Computed values

| Compound | Space group | Case | Theory | Remark | Surface energy [J m⁻²] |
|---|---|---|---|---|---|
| (100)-oriented Ni<sub>3</sub>Cu<sub>4</sub> surface | C2/m | 12.3 Å thick film | BEEF-vdW | doubtful: it includes the strain energy of another functional's geometry | 1.7 |